Computed values

| crystal | symmetry | theory | superconducting temperature by anisotropic Eliashberg theory in r2SCAN, with any correction for spin-orbit coupling [K] |
|---|---|---|---|
| Sc₆SiS₅ | No. 12 | anisotropic Eliashberg theory in r2SCAN | 0.4 |